Calculated properties

We ran DFT-HSE06 on Sr2CaSnTe2Se2 (P2/m, No. 10) and found that its calculated band gap is 2.30 eV.
When MgCuAl (P-62m, No. 189) is calculated with PET-OMat-S (machine-learned potential), the atomic volume is 16.4 Å³/atom.